Simulation summary

DFT-PBE gives GeSi3C3Sn in Pm an electronic DOS in a window of about ±0.4 eV centered on the Fermi energy of 0.116 states/eV per atom.
vdW-DF-cx gives the (10-10) facet of wurtzite indium monoarsenide (14.9 Å thin film) an electron affinity χ of 4.53 eV. When InAs (phase not stated) is measured, the electron affinity is 4.9 eV (vacuum-cleaved surface).
DFT (LDA) predicts that Si2GeC in P-4m2 (remark: doubtful: the cell and its end members may not have kept one structure) has an E_mix (ref. SiC and SiGe, both F-43m) of 408.7 meV/atom.
DFT-PBE predicts that Si4Sn3Ge in Pm has an E_mix (ref. SiSn and SiGe, both R-3m) of 27.14 meV/atom.
DFT-PBE predicts that the (10-10) facet of Mg3Li2Au in P-3m1 (8.0 Å thin film) (remark: doubtful: it includes the strain energy of another functional's geometry) has a surface energy per unit area of 0.96 J m⁻².
HSE06+D3(BJ) predicts that the (110) facet of beta-carborundum (d_slab = 6.2 Å, hydrogen termination) has a theoretical minimum direct energy gap of 3.441 eV. When bulk SiC (cubic, F-43m) is measured, the smallest direct gap is 6.0 eV (300 K).
DFT-PBE predicts that the (100) facet of D023 hafnium trialuminide in I4/mmm (8.0 Å thin film) has a theoretical VBM–CBM gap of 0.00 eV. Measurements on bulk HfAl3 (I4/mmm) find a band gap of 0 eV (metallic, no gap).
DFT-PBEsol gives Ti3Ir3GeSi2 in P3 an a-axis lattice constant of 6.329 Å and a unit cell dimension c of 3.758 Å.
DFT-PBEsol gives barium at the thorium position in thorium tungsten boride ThWB4 in Cmmm (1 in 4) a substitution energy of 3.21 eV.
DFT (LDA) predicts that a substitutional selenium impurity at the iodine site (SeI) in KIF4 (potassium tetrafluoroiodate(III)) in Fmmm (1 of 4 replaced) has a total spin magnetic moment of the cell of 1 μ_B and a maximum local spin moment of 0.648 μ_B.
DFT-r2SCAN predicts that Pd2GeSi in Cm has an electronic DOS in a window of about ±0.4 eV centered on the Fermi energy of 0.246 states/eV per atom.
SevenNet-0 (machine-learned potential) predicts that InBi2GaO6 in R3 has a formation energy from the elements of -1.47 eV atom⁻¹.